At the SevenNet-l3i5+D3(BJ) (machine-learned potential) level, orthorhombic AlInO3 (space group Imma, #74) shows a bulk modulus B of 182 GPa.
At the PET-OMat-S (machine-learned potential) level, monoclinic Cd3MgS2Se2 (space group Cm, #8) shows a bulk modulus B of 49 GPa.
At the SevenNet-0+D3(BJ) (machine-learned potential) level, tetragonal As4CdGe2Mg (space group I-4, #82) shows a bulk modulus B of 57 GPa.
According to PET-MAD-S 1.6 (machine-learned potential), cubic cesium lead fluoride (space group Pm-3m, #221) has a bulk modulus B of 43 GPa.
At the PBE level, fcc silver shows a bulk modulus B of 92 GPa. In the lab, it shows a bulk modulus of 100 GPa (approximate value).
At the SevenNet-0 (machine-learned potential) level, Mg3Zn2O5 (space group C2/m) shows a bulk modulus B of 154 GPa.
According to PET-MAD-S 1.6 (machine-learned potential), AlBNAs (space group Cm) has a bulk modulus B of 88 GPa.
According to PBE, triclinic AlAs3In5P2Sb (space group P1, #1) has a bulk modulus B of 52 GPa.
According to MACE-MPA-0+D3(BJ) (machine-learned potential), monoclinic AlAs4Ga3In2Sb2 (space group Cm, #8) has a bulk modulus B of 59 GPa.
According to PBEsol, hexagonal HfMoN2 (space group P-6m2, #187) has a bulk modulus B of 314 GPa.
At the PET-OMat-S+D3(BJ) (machine-learned potential) level, monoclinic SSe3Sn2 (space group Cm, #8) shows a bulk modulus B of 37 GPa.
At the MACE-MPA-0 (machine-learned potential) level, Sn4Si3GeO16 (space group Immm) shows a bulk modulus B of 216 GPa.
At the MACE-MPA-0 (machine-learned potential) level, monoclinic AlN6Sc4Y (space group Cm, #8) shows a bulk modulus B of 169 GPa.
According to PET-OMat-S (machine-learned potential), hexagonal CaPd3Zn2 (space group P6/mmm, #191) has a bulk modulus B of 94 GPa.
According to PET-OMat-S (machine-learned potential), cubic C3PTa4 (space group Pm-3m, #221) has a bulk modulus B of 259 GPa.
At the PET-MAD-S 1.6 (machine-learned potential) level, trigonal CSi2Sn (space group P31m, #157) shows a bulk modulus B of 112 GPa.
At the SevenNet-0 (machine-learned potential) level, monoclinic N4NbTa3 (space group C2, #5) shows a bulk modulus B of 331 GPa.
According to PET-OMAD-S+D3(BJ) (machine-learned potential), Hg3Zn3Te2SSe3 (space group P31m) has a bulk modulus B of 56 GPa.
At the GFN1-xTB (tight binding) level, Al8PAs7 (space group Cm) shows a bulk modulus B of 68 GPa.
According to Stillinger-Weber (force field), monoclinic CdHgS3SeZn2 (space group Pm, #6) has a bulk modulus B of 72 GPa.
At the r2SCAN level, cubic PbS4Sn3 (space group Pm-3m, #221) shows a bulk modulus B of 59 GPa.
According to PET-OMAD-S (machine-learned potential), orthorhombic N2NbTa (space group Pmm2, #25) has a bulk modulus B of 306 GPa.
According to SevenNet-l3i5 (machine-learned potential), orthorhombic AsNbPTa (space group Imm2, #44) has a bulk modulus B of 189 GPa.
At the MACE-MPA-0+D3(BJ) (machine-learned potential) level, triclinic Hf3O8Zr (space group P1, #1) shows a bulk modulus B of 215 GPa.